At the r2SCAN+rVV10 level, NiTiSnSe3 in P21/m, #11 shows a states at the Fermi level of 0.13 per eV per atom.
At the DFT (r2SCAN) level, MnCoIrGa in F-43m, #216 shows a states at the Fermi level of 0.29 per eV per atom.
According to DFT (r2SCAN), ZrNb5 in Cmmm has a states at the Fermi level of 1.51 per eV per atom.
According to DFT (r2SCAN), La2AgSn2 in C2/m, #12 has a states at the Fermi level of 0.36 per eV per atom.
At the DFT (r2SCAN) level, LaMnZr2N4 in Cmcm, #63 shows a states at the Fermi level of 0.25 per eV per atom.
At the DFT (r2SCAN) level, SrIrZn in Imma, #74 shows a states at the Fermi level of 0.56 per eV per atom.
At the DFT (r2SCAN) level, YMg2Ga6 in P6/mmm, #191 shows a states at the Fermi level of 0.33 per eV per atom.
According to DFT (r2SCAN), MgNb2Ni9 in P4/mmm, #123 has a states at the Fermi level of 0.21 per eV per atom.
According to DFT (r2SCAN), Ba2Ag5In3 in Ibam, #72 has a states at the Fermi level of 0.53 per eV per atom.
According to r2SCAN+rVV10, Ta3NbS8 in R-3m has a states at the Fermi level of 0.50 per eV per atom.
According to DFT (r2SCAN), La2FeRu3 in R-3m has a states at the Fermi level of 0.93 per eV per atom.
According to DFT (r2SCAN), Ni3AuN in Cmmm, #65 has a states at the Fermi level of 0.68 per eV per atom.
At the DFT (r2SCAN) level, Ba8MgIn2 in C2/m, #12 shows a states at the Fermi level of 0.72 per eV per atom.
According to DFT (r2SCAN), Sc3Pd2In3 in P-62m, #189 has a states at the Fermi level of 0.56 per eV per atom.
At the DFT (r2SCAN) level, La2MgAlO6 in R-3, #148 shows a states at the Fermi level of 0.37 per eV per atom.
At the DFT (r2SCAN) level, Ba2Zn4Sn3Bi in P-4m2, #115 shows a states at the Fermi level of 0.20 per eV per atom.